Computed values

[SevenNet-0 (machine-learned potential)] orthorhombic Ga2AlPAs2 in Imm2, #44, (010)-plane biaxial strain: -1%: elastic strain energy = 1.723 meV atom⁻¹, half-trace of the in-plane stress tensor (compression negative) = -1.224 GPa
[rVV10] cubic TiFe4Ir in F-43m, #216, uniaxial strain ∥ [001]: -2.4%: elastic strain energy = 4.640 meV atom⁻¹, uniaxial normal stress (compression negative) = -4.984 GPa
[rVV10] monoclinic C6H14N4O6 in P2_1/c, #14, (100)-plane biaxial strain: +3%: elastic strain energy = 1.113 meV atom⁻¹, half-trace of the in-plane stress tensor (compression negative) = 0.683 GPa
[PET-OMat-S (machine-learned potential)] monoclinic Zr2W2N3 in C2/m, #12, uniaxial strain ∥ [100]: -0.8%: elastic strain energy = 0.704 meV atom⁻¹, uniaxial normal stress (compression negative) = -2.271 GPa
[SevenNet-l3i5 (machine-learned potential)] trigonal NaBaVF6 in P312, #149, (0001)-plane biaxial strain: -0.5%: elastic strain energy = 0.150 meV atom⁻¹, half-trace of the in-plane stress tensor (compression negative) = -0.273 GPa
[rigid-ion Morse (force field)] orthorhombic ordered Sn0.75Ge0.25O2 in Immm, #71, -2.4% biaxial strain in (001), no Poisson relaxation: elastic strain energy = 26.59 meV atom⁻¹, half-trace of the in-plane stress tensor (compression negative) = -16.71 GPa
[GFN1-xTB (tight binding)] trigonal Bi2Se3 in P31c, #159, (10-10)-plane biaxial strain: +2%: elastic strain energy = 4.391 meV atom⁻¹, half-trace of the in-plane stress tensor (compression negative) = 1.299 GPa
[GFN1-xTB (tight binding)] trigonal GaAl3SbAs3 in P3m1, #156, (0001)-plane biaxial strain: +2.4%: elastic strain energy = 10.15 meV atom⁻¹, half-trace of the in-plane stress tensor (compression negative) = 2.809 GPa
[DFT-r2SCAN] hexagonal Pb3Si3N8 in P-6, #174, (0001)-plane biaxial strain: -0.8%: elastic strain energy = 1.645 meV atom⁻¹, half-trace of the in-plane stress tensor (compression negative) = -2.079 GPa
[optB88-vdW] orthorhombic BaSe2Mo2O11 in Cmc2_1, #36, (010)-plane biaxial strain: +1.5%: elastic strain energy = 2.299 meV atom⁻¹, half-trace of the in-plane stress tensor (compression negative) = 1.676 GPa
[DFT-r2SCAN] tetragonal Ca2Ni2O5 in P4/mmm, #123, +3.6% biaxial strain in (110), no Poisson relaxation: elastic strain energy = 29.41 meV atom⁻¹, half-trace of the in-plane stress tensor (compression negative) = 11.00 GPa
[SevenNet-l3i5 (machine-learned potential)] tetragonal Co4PtNi4 in I4/mmm, #139, ε = +2.4% along [100], all other strain components zero: elastic strain energy = 7.670 meV atom⁻¹, uniaxial normal stress (compression negative) = 8.696 GPa
[GAM] trigonal Ga3B3As4Sb2 in P3m1, #156, -3.6% biaxial strain in (0001), no Poisson relaxation: elastic strain energy = 28.93 meV atom⁻¹, half-trace of the in-plane stress tensor (compression negative) = -6.463 GPa
[CHGNet 0.3.0+D3(BJ) (machine-learned potential)] hexagonal LuI3 in P6_3/m, #176, strained +1.8% in shear between [0001] and [11-20]: elastic strain energy = 0.143 meV atom⁻¹, τ = 0.055 GPa
[SevenNet-l3i5 (machine-learned potential)] monoclinic CuAgGeS3 in Cm, #8, (001)-plane biaxial strain: -2.25%: elastic strain energy = 4.608 meV atom⁻¹, half-trace of the in-plane stress tensor (compression negative) = -1.583 GPa
[MACE-MPA-0 (machine-learned potential)] Co5Ir in P4/mmm, -1.5% biaxial strain in the (001) plane, other dimensions held: elastic strain energy = 8.469 meV atom⁻¹, half-trace of the in-plane stress tensor (compression negative) = -8.115 GPa